DFT results

Within HSE06 on r2SCAN geometries, an O atom (bonded to 2 Ga and 1 Zn; 3.68 Å from the defect) at an O vacancy holding two H (charge +2; as one H on metal and a hydroxyl; the missing O was bonded to 2 In and 1 Zn; nearest metals In at 2.1 Å, In at 2.1 Å, Zn at 2.6 Å, Zn at 3.6 Å and Zn at 3.6 Å) in low-density a-InGaZnO4 (ρ = 5.53 g/cm³) (remark: such values missed their lab check; a learned potential made the glass) is found to have a ¹⁷O quadrupolar coupling constant C_Q of 4.94 MHz.